{"compound": "fluorinated monoclinic HfO2(-111) surface (18.3 F/nm²)", "system": "surface Hf atom (bonded to 4 F and 4 O; 2.2 Å below the adsorbate-free surface's top heavy atom; one of 2 alike) beside intact adsorbed benzotriazole, coverage 0.76 per nm²", "method": "HSE06 ΔSCF on r2SCAN+rVV10 geometries", "remark": "its lab check passed, but had no case like this; the surface is metastable, as it has a lower form; a bond of the surface opens; less sure for a transition metal in a compound", "core-level Hf 4f7/2 binding-energy shift (relative to the substrate's own line) [eV]": 0.91}